amorphous In-Ga-Zn oxide (In:Ga:Zn = 3:1:2), Ga atom (bonded to 4 O; 2.82 Å from the defect) at interstitial H (charge +1; as a hydroxyl; nearest metals In at 2.6 Å, In at 2.7 Å, In at 2.8 Å, Ga at 2.8 Å and In at 2.9 Å) / HSE06 on r2SCAN geometries (remark: such values missed their lab check; a learned potential made the glass) / ⁷¹Ga quadrupole coupling constant (C_Q) 12.0 MHz
amorphous SiO2 surface bearing 4.1 OH per square nanometre, etch step (*O)2Si(OH)2 + HCl(g) → (*O)SiCl(OH)2 + *OH (HCl breaking the Si-O back bond), starting geometry around one Si atom: Si-O bonds of 1.60, 1.63, 1.64 and 1.64 Å, in a cell of 1.45 nm² / r2SCAN+rVV10 (remark: one patch of a glass that a learned potential made; one site of one small amorphous model; the surface is metastable, as it has a lower form) / ZPE correction to the activation energy from the adsorbed state 0.06 eV / zero-point correction to the apparent activation barrier, measured from the separated reactants 0.11 eV / ZPE contribution to the adsorption energy of the unreacted adsorbed state 0.05 eV / zero-point contribution to the reaction energy, referenced to the separated reactants and taken to the product 0.10 eV